Calculated properties

r2SCAN+SOC run on orthorhombic Al3Rh5 (space group Cmmm, orthorhombic), +2% biaxial strain parallel to (010) finished: D(E) averaged from about 0.2 eV below to about 0.2 eV above EF = 0.580 states/eV per atom
LDA run on monoclinic CuAg9 (space group C2/m, monoclinic) finished: D(E) averaged from about 0.2 eV below to about 0.2 eV above EF = 0.249 states/eV per atom